Calculated properties

1. trigonal Hf2 Se4 Te2 Zr1 (P3m1, trigonal): rVV10 (remark: without LO-TO splitting) highest-frequency Γ mode without LO–TO splitting 233 1/cm